Simulation summary

With r²SCAN, we obtain for RhW5Ta6 (space group Immm) an unscreened free-carrier plasma energy ħω_p of 5.35 eV, a smallest eigenvalue of the unscreened plasma frequency tensor of 4.98 eV, a Q_LSP (−ε′/ε″) at 633 nm of 0.18, a fraction of incident sunlight absorbed by an opaque specimen of 36 %, a luminous transmittance T_lum for a 10 nm thin film of 20 % and a bandwidth of hyperbolic dispersion of 0.00 eV.